r2SCAN meta-GGA gives SnAuNb3 in No. 11 a states at the Fermi level per eV per atom of its element (Nb 4d) of 0.71, a states at the Fermi level per eV per atom of its element (Au 5d) of 0.15, a states at the Fermi level per eV per atom of its element (Sn 5s) of 0.027 and a states at the Fermi level per eV per atom of its element (Sn 5p) of 0.12.
r2SCAN meta-GGA gives Co2TaB2 in No. 139 a states at the Fermi level per eV per atom of its element (Ta 5d) of 0.61, a states at the Fermi level per eV per atom of its element (Co 3d) of 0.73 and a states at the Fermi level per eV per atom of its element (B 2p) of 0.13.
r2SCAN meta-GGA predicts that Mn2NbTi in No. 123 has a states at the Fermi level per eV per atom of its element (Ti 3d) of 0.28, a states at the Fermi level per eV per atom of its element (Nb 4d) of 0.19 and a states at the Fermi level per eV per atom of its element (Mn 3d) of 0.59.
r2SCAN meta-GGA predicts that PaCr2Na3Se6 in No. 12 has a states at the Fermi level per eV per atom of its element (Cr 3d) of 0.63, a states at the Fermi level per eV per atom of its element (Pa 6d) of 0.063, a states at the Fermi level per eV per atom of its element (Pa 5f) of 0.96 and a states at the Fermi level per eV per atom of its element (Se 4p) of 0.12.
r2SCAN meta-GGA gives Ir3Rh3Ni in No. 176 a states at the Fermi level per eV per atom of its element (Ni 3d) of 1.32, a states at the Fermi level per eV per atom of its element (Rh 4d) of 1.27 and a states at the Fermi level per eV per atom of its element (Ir 5d) of 1.15.
r2SCAN meta-GGA predicts that antiperovskite InCe3C has a states at the Fermi level per eV per atom of its element (Ce 5d) of 0.49, a states at the Fermi level per eV per atom of its element (Ce 4f) of 0.99, a states at the Fermi level per eV per atom of its element (In 5s) of 0.007, a states at the Fermi level per eV per atom of its element (In 5p) of 0.23 and a states at the Fermi level per eV per atom of its element (C 2p) of 0.025.
r2SCAN meta-GGA gives Al2Ga3La2 in No. 63 a states at the Fermi level per eV per atom of its element (La 5d) of 0.60, a states at the Fermi level per eV per atom of its element (La 4f) of 0.078, a states at the Fermi level per eV per atom of its element (Ga 4s) of 0.036, a states at the Fermi level per eV per atom of its element (Ga 4p) of 0.22 and a states at the Fermi level per eV per atom of its element (Al 3p) of 0.24.
r²SCAN+rVV10 gives Bi2SnLa4Se in No. 10 a states at the Fermi level per eV per atom of its element (La 5d) of 0.12, a states at the Fermi level per eV per atom of its element (La 4f) of 0.026, a states at the Fermi level per eV per atom of its element (Sn 5s) of 0.001, a states at the Fermi level per eV per atom of its element (Sn 5p) of 0.21, a states at the Fermi level per eV per atom of its element (Bi 6s) of 0.00 and a states at the Fermi level per eV per atom of its element (Bi 6p) of 0.075.
r2SCAN meta-GGA gives Ni2ZrYP2 in No. 194 a states at the Fermi level per eV per atom of its element (Y 4d) of 0.26, a states at the Fermi level per eV per atom of its element (Zr 4d) of 0.51, a states at the Fermi level per eV per atom of its element (Ni 3d) of 0.27 and a states at the Fermi level per eV per atom of its element (P 3p) of 0.094.
r2SCAN meta-GGA predicts that Cu4ScY3 in No. 123 has a states at the Fermi level per eV per atom of its element (Y 4d) of 0.71, a states at the Fermi level per eV per atom of its element (Sc 3d) of 0.81 and a states at the Fermi level per eV per atom of its element (Cu 3d) of 0.092.
r2SCAN meta-GGA gives PtSr2 in No. 189 a states at the Fermi level per eV per atom of its element (Sr 4d) of 0.17 and a states at the Fermi level per eV per atom of its element (Pt 5d) of 0.040.
r2SCAN meta-GGA predicts that Ti2Sc2GeSi in No. 99 has a states at the Fermi level per eV per atom of its element (Sc 3d) of 0.59, a states at the Fermi level per eV per atom of its element (Ti 3d) of 0.56, a states at the Fermi level per eV per atom of its element (Ge 4s) of 0.003, a states at the Fermi level per eV per atom of its element (Ge 4p) of 0.070 and a states at the Fermi level per eV per atom of its element (Si 3p) of 0.069.
r2SCAN meta-GGA gives BaHfZn4 in P6/mmm a states at the Fermi level per eV per atom of its element (Ba 5d) of 1.07, a states at the Fermi level per eV per atom of its element (Hf 5d) of 1.07 and a states at the Fermi level per eV per atom of its element (Zn 3d) of 0.012.
r2SCAN meta-GGA predicts that Pt2IrFe in No. 65 has a states at the Fermi level per eV per atom of its element (Fe 3d) of 0.77, a states at the Fermi level per eV per atom of its element (Ir 5d) of 1.01 and a states at the Fermi level per eV per atom of its element (Pt 5d) of 0.52.
r2SCAN meta-GGA gives Pd6NbTa in No. 25 a states at the Fermi level per eV per atom of its element (Ta 5d) of 0.78, a states at the Fermi level per eV per atom of its element (Nb 4d) of 1.04 and a states at the Fermi level per eV per atom of its element (Pd 4d) of 0.22.
r2SCAN meta-GGA predicts that ZrSc2La in No. 160 has a states at the Fermi level per eV per atom of its element (La 5d) of 1.05, a states at the Fermi level per eV per atom of its element (La 4f) of 0.14, a states at the Fermi level per eV per atom of its element (Sc 3d) of 0.81 and a states at the Fermi level per eV per atom of its element (Zr 4d) of 1.07.
r2SCAN meta-GGA gives Al3ZnSc2 in No. 25 a states at the Fermi level per eV per atom of its element (Sc 3d) of 0.77, a states at the Fermi level per eV per atom of its element (Zn 3d) of 0.012 and a states at the Fermi level per eV per atom of its element (Al 3p) of 0.18.
r2SCAN meta-GGA predicts that ErNi2B2 in C2/c has a states at the Fermi level per eV per atom of its element (Er 5d) of 0.52, a states at the Fermi level per eV per atom of its element (Ni 3d) of 0.47 and a states at the Fermi level per eV per atom of its element (B 2p) of 0.30.
r2SCAN meta-GGA predicts that Cu3SrSe3 in No. 148 has a states at the Fermi level per eV per atom of its element (Sr 4d) of 0.13, a states at the Fermi level per eV per atom of its element (Cu 3d) of 0.57 and a states at the Fermi level per eV per atom of its element (Se 4p) of 0.66.
r2SCAN meta-GGA predicts that Ti5NaSe8 in No. 12 has a states at the Fermi level per eV per atom of its element (Ti 3d) of 0.77 and a states at the Fermi level per eV per atom of its element (Se 4p) of 0.057.
r2SCAN meta-GGA predicts that AuYSrSi3 in No. 69 has a states at the Fermi level per eV per atom of its element (Sr 4d) of 0.62, a states at the Fermi level per eV per atom of its element (Y 4d) of 0.92, a states at the Fermi level per eV per atom of its element (Au 5d) of 0.068 and a states at the Fermi level per eV per atom of its element (Si 3p) of 0.15.
r2SCAN meta-GGA gives gamma2-Al8Cr5 a states at the Fermi level per eV per atom of its element (Cr 3d) of 0.41 and a states at the Fermi level per eV per atom of its element (Al 3p) of 0.13.
r2SCAN meta-GGA predicts that Ga2RhNi in No. 123 has a states at the Fermi level per eV per atom of its element (Ni 3d) of 0.40, a states at the Fermi level per eV per atom of its element (Rh 4d) of 0.44, a states at the Fermi level per eV per atom of its element (Ga 4s) of 0.028 and a states at the Fermi level per eV per atom of its element (Ga 4p) of 0.20.
r2SCAN meta-GGA gives Y4SiSe2S in No. 10 a states at the Fermi level per eV per atom of its element (Y 4d) of 0.54, a states at the Fermi level per eV per atom of its element (Si 3p) of 0.11, a states at the Fermi level per eV per atom of its element (Se 4p) of 0.074 and a states at the Fermi level per eV per atom of its element (S 3p) of 0.050.